orthorhombic CuAl3 (Cmmm) was studied in DFT (PBEsol), where its formation energy from the elements equals -0.05 eV/atom.
rhombohedral K2CdSe2O6 (R-3m) was studied in PW91 (remark: doubtful: it includes the strain energy of another functional's geometry), where its formation energy from the elements equals -1.26 eV/atom.
rhombohedral PbZnSe2 (R-3m) was studied in DFT (PBE), where its formation energy from the elements equals -0.45 eV/atom.
Within MACE-MPA-0 (machine-learned potential), monoclinic ZrGe2Si3N8 (Pm) is found to have a formation energy from the elements of -0.71 eV/atom.
hexagonal MoPtS4 (P-6m2) was studied in rev-vdW-DF2, where its formation energy from the elements equals -0.43 eV/atom.
W2S3Se (P-3m1) (P-3m1 order with 5% unlike pairs) was studied in BLYP (remark: doubtful: it includes the strain energy of another functional's geometry), where its formation energy from the elements equals -0.74 eV/atom.
Within DFT-LDA, hexagonal Li7Mg (P-6m2) is found to have a formation energy from the elements of -0.03 eV/atom.
Within LAK, MoTeO6 (Pmn21) (remark: doubtful: it includes the strain energy of another functional's geometry) is found to have a formation energy from the elements of -1.42 eV/atom.
orthorhombic CaPb2Zr3O9 (Amm2) was studied in DFT (PBE), where its formation energy from the elements equals -2.71 eV/atom.
tetragonal Ba2GaTaO6 (P4/mmm) was studied in DFT (r2SCAN), where its formation energy from the elements equals -2.98 eV/atom.
Within PBE+D3(BJ), trigonal Mo3ReS6Se2 (P3m1) is found to have a formation energy from the elements of -0.77 eV/atom.
K2HgZnAs2 (P-6m2) was studied in DFT (PBEsol), where its formation energy from the elements equals -0.37 eV/atom.
Within DFT (PBEsol), damiaoite (PtIn2) is found to have a formation energy from the elements of -0.48 eV/atom.
Within DFT (PBE), rhombohedral NaCrSe2 (R-3m) is found to have a formation energy from the elements of -0.81 eV/atom.
tetragonal Na4Cd2CS2 (P4/mmm) was studied in DFT (PBE), where its formation energy from the elements equals -0.08 eV/atom.
A15 V3Al (ferromagnetic) was studied in DFT (PBEsol) (remark: doubtful), where its formation energy from the elements equals -0.13 eV/atom.